NbCo2Al [Fm-3m], on the lattice of NbIr2Al; DFT-PBEsol; net magnetic moment 0.5 μB per atom [experimental value: unstrained NbCo2Al (L2_1, Fm-3m): saturation moment per atom = 0.338 μB]
Co-Au-Ni compound CoAu3Ni3 [Imm2, orthorhombic]; r2SCAN-L; net magnetic moment 0.4 μB per atom
La-Mn-In compound LaMnIn5 [P4/mmm, tetragonal], +1% isotropic strain within the (100) plane; rMS-RPBEl; net magnetic moment 0.4 μB per atom
V-Fe-Co-Ga compound VFeCoGa [F-43m, cubic], ε_[001] = +0.8%, uniaxial; WC; net magnetic moment 0.2 μB per atom